DFT results

r²SCAN predicts that RbGdW2O8 (space group C2/c, No. 15) has a splitting between the top valence band and the next same-spin band of 0.01 eV. r²SCAN predicts that 6H-BaTcO3 has a splitting between the top valence band and the next same-spin band of 0.00 eV. r2SCAN+U predicts that CoSn(PO4)2 (space group P2_1/m, No. 11) has a splitting between the top valence band and the next same-spin band of 0.08 eV. r2SCAN+U predicts that Co2(PO4)(OH) (cobalt hydroxyphosphate) (space group Pnnm, No. 58) has a splitting between the top valence band and the next same-spin band of 0.23 eV. r2SCAN+U predicts that Lu2NiTiO6 (space group R-3, No. 148) has a splitting between the top valence band and the next same-spin band of 0.12 eV. r²SCAN predicts that Rb2Cr2NpS6 (space group C2/m) has a splitting between the top valence band and the next same-spin band of 0.08 eV. r2SCAN+U gives Rb4MnF6 (space group R-3c, No. 167) a splitting between the top valence band and the next same-spin band of 0.00 eV and an energy offset to the valence-band maximum of the other spin channel of 2.79 eV. r2SCAN+U+rVV10 gives Tl2VBr4F2 (space group I4/mmm) a splitting between the top valence band and the next same-spin band of 0.09 eV. r2SCAN+U predicts that BiGa2CrO6 (space group C2/c, No. 15) has a splitting between the top valence band and the next same-spin band of 0.00 eV. r2SCAN+rVV10 gives ordered USe1.5S0.5 (space group C2/m, No. 12) a splitting between the top valence band and the next same-spin band of 0.11 eV. r²SCAN gives RbCoRhS3 (space group P21/m) a splitting between the top valence band and the next same-spin band of 0.01 eV. r2SCAN+U gives HoFeTeO6 (space group P-31c, No. 163) a splitting between the top valence band and the next same-spin band of 0.00 eV.